First-principles data

Compound	Case	Theory	Remark	Result
clean Ge(001)-(2×1) apart from the reaction site	reaction CH2* → CH* + H* (decomposition of an adsorbed fragment; the group's H moves to a surface Ge atom that is bonded to its site) bridging neighbouring atoms of two dimers in one row (Ge and Ge), 2.56 nm² cell	HSE06-D3(BJ)//r²SCAN+rVV10	r2SCAN+rVV10 missed its lab check on barriers; other bonds change too; the surface rearranged as it relaxed	reverse barrier 2.16 eV
Si(100)-(2×1) surface with every surface dimer terminated by one Cl per atom	etch step (*Ge)2(*SiCl)SiCl + Cl(g) → (*Ge)2SiCl2 + *SiCl• (Cl• breaking the Si-Si dimer bond; Ge in place of two of the site's Si neighbours), 1.18 nm² cell	RPBE//r²SCAN+rVV10	r2SCAN+rVV10 missed its lab check on barriers; its electronic state is in doubt; other bonds change too; semilocal DFT tends to lower or remove radicals' barriers; the etchant has already bound at the start; the path was followed in a higher electronic state; the saddle covers only part of the step; the saddle may be that of another motion	ETS − E_intermediate for the reverse step 0.35 eV